DFT results

H interstitial near the amorphous La2O3/amorphous HfO2 interface, 2.6 Å from interface 1 in a-HfO2, bonded to 1 O for q = +1 and to 1 Hf + 2 La for q = -1
functional: HISS
remark: one site in one model; shallow levels aren't counted; its depth differs with its charge
lowest-formation-energy charge state with the Fermi level at the valence band edge of amorphous La2O3: 1 e
stable defect charge for the Fermi level at the bottom of the conduction band of amorphous La2O3: -1 e